Computed values

compound	case	theory	remark	result
InGaZnO4 with an amorphous structure	O atom (of a hydroxyl; neighbours Zn at 1.97 Å (which has 4 O), Zn at 2.10 Å (5 O), In at 2.18 Å (6 O); H at 0.993 Å; 0.99 Å from the defect) at interstitial H (charge -1; as a hydroxyl; nearest metals Zn at 2.4 Å, Zn at 2.5 Å, Zn at 2.6 Å, In at 2.6 Å and Ga at 2.8 Å)	HSE06 on r²SCAN geometries	such values missed their lab check; a learned potential made the glass; it may ionize in a larger cell; metals trap two of the electrons, and in HSE06 such forms are almost never as stable as charge +1	¹⁷O quadrupolar coupling constant C_Q -4.47 MHz; EFG asymmetry parameter η 0.28
CH2NCH2_ad → CH2NCH_ad + H_ad on δ-Ni2Si (100) (Ni-terminated, axes b < a < c)	-	r²SCAN+rVV10//rev-vdW-DF2	the same calculation in rev-vdW-DF2 missed its lab check	activation barrier relative to the adsorbed reactant 0.79 eV